Compound & Symmetry & Case & Method & Remark & Result & experiment \\
\hline
Ti2TaP & Cmcm & - & MACE-MPA-0 (machine-learned potential) & - & bulk modulus 183 GPa & - \\
NbMo3 & Fm-3m & (1 1 0)-oriented surface, 4.5 Å thick film & hybrid DFT (HSE06) & - & calculated band gap 0.00 eV & - \\
CaPdGa11 & P-1 & point defect V_Ga^× (7-fold site), 26-atom simulation cell & DFT (PBEsol) & - & density of states within about 0.4 eV of the Fermi level 0.372 states/eV per atom & - \\
HgZn2O3 & Fdd2 & - & hybrid DFT (HSE06) & - & calculated smallest direct gap 0.927 eV & - \\
Sc2CrIr5B2 & P4/mbm & Ga substituting for B, 1 in 8 & hybrid DFT (HSE06) & - & net spin moment of the cell 11.51 μB; largest spin moment on one atom 3.056 μB & - \\
cesium hexafluorostannate & Fm-3m & - & vdW-DF3-opt1 & - & elastic constant C44 7.24 GPa; Poisson's ratio (Hill average) 0.338 & - \\
Ta2Nb2Ir5 & Immm & - & r2SCAN+SOC & - & calculated band gap 0.00 eV & - \\
VSn & P6/mmm & (10-10) surface, 12.5 Å film & DFT (PBEsol) & - & work function 4.24 eV & - \\
tungstic oxide & Pbcn & - & DFT (PBEsol) & - & calculated widest gap near the Fermi level 1.409 eV; calculated gap between filled and empty levels 1.409 eV & WO3 (P21/c): band gap = 2.7 eV (n-type) \\
Ni2CoIn2 & P-3m1 & - & DFT (r2SCAN) & - & density of states within about 0.4 eV of the Fermi level 0.599 states/eV per atom; spin polarisation near the Fermi level -30.85 %; largest spin moment on one atom 2.103 μB & - \\
AuCu2Sn3 & P-3m1 & (10-10)-oriented surface, 10.9 Å thick film & HSE12s & doubtful: it includes the strain energy of another functional's geometry & surface energy 0.79 J/m2 & - \\
YAlC & Cmcm & (1 1 0)-oriented surface, 13.0 Å thick film & hybrid DFT (HSE06) & - & density of states within about 0.2 eV of the Fermi level 0.326 states/eV per atom & - \\